With r2SCAN+SOC, we obtain for Sn4C2TeSe in P-6m2 (at 6 GPa) (remark: doubtful) a density of states N(E) averaged over approximately E<sub>F</sub> ± 0.2 eV of 0.360 states/eV per atom.

Calculations on Cs2AgPbBr5Cl in I4mm with HSE03 yield a density of states N(E) averaged over approximately E<sub>F</sub> ± 0.2 eV of 0.135 states/eV per atom.

Calculations on Si<sub>2</sub>CGe in No. 26 (-1.5% biaxial strain in the (100) plane, other dimensions held) with HSE06 yield a density of states N(E) averaged over approximately E<sub>F</sub> ± 0.2 eV of 0.023 states/eV per atom.

With MS-B86bl, we obtain for Al<sub>2</sub>AgAu<sub>6</sub> in No. 69 a density of states N(E) averaged over approximately E<sub>F</sub> ± 0.2 eV of 0.252 states/eV per atom.

Calculations on NbTa<sub>2</sub>ZrHfC<sub>5</sub> in No. 44 (+3% biaxial strain in the (001) plane, other dimensions held) with LDA yield a density of states N(E) averaged over approximately E<sub>F</sub> ± 0.2 eV of 0.332 states/eV per atom.

Calculations on GaPt<sub>6</sub>Nb in No. 123 with r2SCAN yield a density of states N(E) averaged over approximately E<sub>F</sub> ± 0.2 eV of 0.276 states/eV per atom, a Voigt–Reuss–Hill shear modulus of 90.89 GPa, an E<sub>Hill</sub> of 243.3 GPa, a C11 of 348.8 GPa, a C12 of 206.0 GPa and a C13 of 201.7 GPa.

Calculations on Al<sub>3</sub>Rh<sub>2</sub> in No. 164 with LDA yield a density of states N(E) averaged over approximately E<sub>F</sub> ± 0.2 eV of 0.571 states/eV per atom.

Calculations on A15 SnNb<sub>3</sub> in No. 223 (-1% biaxial strain in the (110) plane) with r2SCAN-L (remark: doubtful: the cells may differ in a second way, such as a distortion that only some of them made, so their differences needn't come from the stated change) yield a density of states N(E) averaged over approximately E<sub>F</sub> ± 0.2 eV of 1.336 states/eV per atom.

Calculations on PbGeSi in No. 164 with mTASK (remark: doubtful) yield a density of states N(E) averaged over approximately E<sub>F</sub> ± 0.2 eV of 0.427 states/eV per atom.

With HSE06, we obtain for Mo3Co3Ni2 in Pmm2 (on the lattice of Mo3Co3Pt2) a density of states N(E) averaged over approximately E<sub>F</sub> ± 0.2 eV of 0.491 states/eV per atom, a spin polarization P close to the Fermi level of 0.27 % and a largest local magnetic moment (spin contribution) of 2.337 μB.

With BEEF-vdW, we obtain for HfCu2Zn in P4/mmm (on the lattice of TiCu2Zn) (remark: doubtful: it relaxed to a cell whose proportions differ from the given one's by over 8%) a density of states N(E) averaged over approximately E<sub>F</sub> ± 0.2 eV of 0.580 states/eV per atom and a mean Fermi velocity ⟨v<sub>F</sub>⟩ of 6.051 10⁵ m/s.

With mBEEF, we obtain for TaCoRh6 in P4/mmm a density of states N(E) averaged over approximately E<sub>F</sub> ± 0.2 eV of 0.854 states/eV per atom, a spin polarization P close to the Fermi level of -26.89 % and a largest local magnetic moment (spin contribution) of 2.273 μB.

With r2SCAN, we obtain for PdCo<sub>2</sub>CrN in No. 123 (+2.4% uniaxial strain along [001], other dimensions held) (remark: doubtful: two programs disagree under PBEsol) a density of states N(E) averaged over approximately E<sub>F</sub> ± 0.2 eV of 0.724 states/eV per atom, a spin polarization P close to the Fermi level of -6.13 %, a largest local magnetic moment (spin contribution) of 2.983 μB, an energy difference ΔE with respect to the unstrained lattice of 3.033 meV/atom and a uniaxial stress (tension positive) of 3.936 GPa.

With r2SCAN, we obtain for NbTaTiN<sub>3</sub> in No. 156 (at 6 GPa) a density of states N(E) averaged over approximately E<sub>F</sub> ± 0.2 eV of 0.418 states/eV per atom.

With PBEsol, we obtain for TiScGeN in No. 164 a density of states N(E) averaged over approximately E<sub>F</sub> ± 0.2 eV of 0.511 states/eV per atom, a Voigt–Reuss–Hill shear modulus of 84.81 GPa, an E<sub>Hill</sub> of 212.5 GPa, a C11 of 223.3 GPa, a C12 of 65.06 GPa and a C13 of 116.9 GPa.

Calculations on Al<sub>2</sub>MnFe in No. 123 with WC yield a density of states N(E) averaged over approximately E<sub>F</sub> ± 0.2 eV of 0.790 states/eV per atom, a mean Fermi velocity ⟨v<sub>F</sub>⟩ of 2.728 10⁵ m/s, a spin polarization P close to the Fermi level of -53.69 % and a largest local magnetic moment (spin contribution) of 2.187 μB.